First-principles data

[r2SCAN+rVV10] In3Te (space group Pmmn): energy of formation = -0.08 eV/atom
[r2SCAN] MgNb3Ru4 (space group I4/mmm): energy of formation = -0.37 eV/atom
[r2SCAN] K2H2P2O6·2H2O (space group P2_1/c): energy of formation = -1.69 eV/atom
[r2SCAN] MnSe (space group R-3m): energy of formation = -0.92 eV/atom; vs measured: MnSe (Fm-3m): formation enthalpy -154.9 kJ/mol